Crystal; Space group; expt.; Theory; Result
fcc Pd; -; shear modulus 48.1 GPa (293 K), Young's modulus 121 GPa, C11 227.1 GPa (single crystal, 300 K), C12 176 GPa (cubic, single crystal, 298 K, adiabatic), C44 70.8 GPa (fcc, single crystal), Poisson's ratio 0.394 (fcc); EAM (force field); "modulus of rigidity (Hill average) 49.38 GPa; Young's modulus (Voigt–Reuss–Hill average) 136.6 GPa; C11 232.8 GPa; C12 175.7 GPa; C44 71.29 GPa; Poisson's ratio (Hill) 0.383"
CoCu2Ni; Cmmm; -; PET-OMat-S (machine-learned potential); "modulus of rigidity (Hill average) 62.26 GPa; Young's modulus (Voigt–Reuss–Hill average) 166.3 GPa; Poisson's ratio (Hill) 0.336; longitudinal wave velocity of the polycrystalline aggregate 5.293 km/s; transverse acoustic velocity v_T in polycrystalline form 2.631 km/s; Debye temperature from elastic constants 391.8 K"
CsKPtCl3Br3; R3m; -; PET-MAD-S 1.6 (machine-learned potential); "modulus of rigidity (Hill average) 5.75 GPa; Young's modulus (Voigt–Reuss–Hill average) 14.90 GPa; C11 21.58 GPa; C12 8.06 GPa; C13 7.02 GPa; C33 22.43 GPa"
ordered W0.25Mo0.75; P2/m; -; EAM (force field); "modulus of rigidity (Hill average) 132.6 GPa; Young's modulus (Voigt–Reuss–Hill average) 344.9 GPa"
cubic O3PbTi; -; "C11 234 GPa (cubic paraelectric, 783 K), C44 62 GPa (cubic paraelectric, 783 K); O3PbTi (P4mm): Young's modulus 81 GPa (298 K)"; LDA; "modulus of rigidity (Hill average) 105.1 GPa; Young's modulus (Voigt–Reuss–Hill average) 269.3 GPa; C11 347.3 GPa; C12 133.8 GPa; C44 104.0 GPa"
Sc3InN4; Pm-3m; -; LDA; "modulus of rigidity (Hill average) 147.7 GPa; Young's modulus (Voigt–Reuss–Hill average) 361.7 GPa; C11 403.7 GPa; C12 125.9 GPa; C44 153.9 GPa"
Al2AsGaSb2; Imm2; -; MACE-MPA-0 (machine-learned potential); "modulus of rigidity (Hill average) 26.96 GPa; Young's modulus (Voigt–Reuss–Hill average) 69.36 GPa"
wurtzite MgSe; -; -; PBE; "modulus of rigidity (Hill average) 15.86 GPa; Young's modulus (Voigt–Reuss–Hill average) 42.61 GPa; C11 68.41 GPa; C12 37.54 GPa; C13 31.85 GPa"
ordered InP0.5As0.5; R3m; -; PBE; "modulus of rigidity (Hill average) 27.30 GPa; Young's modulus (Voigt–Reuss–Hill average) 69.99 GPa; C11 94.93 GPa; C12 36.46 GPa; C13 28.80 GPa; C33 103.6 GPa"
Ag2GaInTe4; Aem2; -; PET-OMat-S (machine-learned potential); "modulus of rigidity (Hill average) 12.68 GPa; Young's modulus (Voigt–Reuss–Hill average) 34.06 GPa; ω_max(Γ) of the simulation cell 203.2 cm-1; configurational energy (I-4 ordering taken as zero) 29.76 meV/atom; Poisson's ratio (Hill) 0.343; longitudinal wave velocity of the polycrystalline aggregate 3.071 km/s"
wurtzite AlN; P63mc; shear modulus 126 GPa (ceramic, hot-pressed), Young's modulus 300 GPa (wurtzite, ceramic), Poisson's ratio 0.25 (hexagonal, ceramic), Knoop hardness 1200 kgf/mm², or 11.77 GPa (wurtzite, 300 K), longitudinal speed of sound 11 km/s; MEAM (force field); "modulus of rigidity (Hill average) 70.18 GPa; Young's modulus (Voigt–Reuss–Hill average) 191.6 GPa; E − E_rocksalt -66.22 meV/atom; Poisson's ratio (Hill) 0.365; Vickers hardness predicted by an empirical model 10.60 GPa; longitudinal wave velocity of the polycrystalline aggregate 10.06 km/s"
MnNi5Pd6; P4/mmm; -; PET-OMat-S (machine-learned potential); "modulus of rigidity (Hill average) 74.22 GPa; Young's modulus (Voigt–Reuss–Hill average) 193.9 GPa; C11 284.7 GPa; C12 87.45 GPa; C13 136.1 GPa; C33 212.4 GPa"